We ran r²SCAN + spin-orbit coupling on NiPd2 in Pnma, No. 62 and found that its magnetocrystalline anisotropy energy per unit volume is 0.38 MJ/m³, its MAE is 0.097 meV per magnetic atom, its μ₀H_K is 2.0 T, its magnetic hardness parameter κ is 1.48 and its upper bound on (BH)_max is 43 kJ/m³. We ran r²SCAN + spin-orbit coupling on ZnFe2(AsO4)2(OH)2 in P2_1/c, No. 14 and found that its magnetocrystalline anisotropy energy per unit volume is 0.10 MJ/m³ and its MAE is 0.062 meV per magnetic atom. We ran r²SCAN with HSE06 band edges on a La_Ba center in BaLu2O4 in Pnma, No. 62 (in the growth regime where the defect forms most readily) (remark: further charges may be stable) and found that its formation energy with the Fermi level at midgap is -1.09 eV. We ran r2SCAN meta-GGA on NaSrCd2F8 in Pmmm, No. 47 and found that its spin-wave stiffness is 338 meV Å² and its exchange stiffness is 0.82 pJ/m. We ran r2SCAN meta-GGA on glassy Co0.76P0.16Y0.08 (remark: a learned potential made the glass; the density missed its lab check) and found that its mean coordination by solid-angle shells is 11.895 and its mean bond length by solid-angle shells is 2.571 Å. We ran r²SCAN + spin-orbit coupling on ZrTi2Fe in P4/mmm and found that its orbital moment μ_L of Fe for spins parallel to the c axis is 0.025 μ_B, its Ti orbital moment for magnetization along the a axis is -0.016 μ_B and its Fe orbital moment for magnetization along the a axis is 0.030 μ_B. We ran r2SCAN meta-GGA on TmAu in Cmcm, No. 63 and found that its EFG V_zz (Au) is 22.3 ×10²¹ V/m², its asymmetry parameter of the electric field gradient at Au is 0.15, its unsigned quadrupole coupling constant (QCC) of Au is 295 MHz and its highest zero-field quadrupole resonance frequency of the Au nuclei is 148 MHz. We ran r²SCAN + spin-orbit coupling on CrRhPt in I4mm, No. 107 and found that its magnetocrystalline anisotropy energy per unit volume is 1.82 MJ/m³ and its MAE is 0.48 meV per magnetic atom.